First-principles data

r2SCAN meta-GGA gives the (100) surface of Hf10NiSnSb4 in I422 (no spin) a vacuum work function of 4.2 eV.
r2SCAN meta-GGA predicts that the (0 1 1) face of Zr3P in Pnma, no. 62 has a vacuum work function of 3.2 eV.
r2SCAN meta-GGA predicts that the (0001) face of Zn2Cr7Se3S6 in P-31m, no. 162 has a vacuum work function of 4.5 eV.
r2SCAN meta-GGA predicts that the (1 0 0) face of Y2InGe2 in P4/mbm, no. 127 has a vacuum work function of 3.8 eV.
r2SCAN meta-GGA gives the (1 1 0) face of Zr6Hg2O in Fm-3m, no. 225 a vacuum work function of 3.5 eV.
r2SCAN meta-GGA gives the (11-22) face of ZnCr5S6 in P-31m, no. 162 a vacuum work function of 4.2 eV.
r2SCAN meta-GGA predicts that the (10-11) face of Rh3InSn in R-3m, no. 166 has a vacuum work function of 4.5 eV.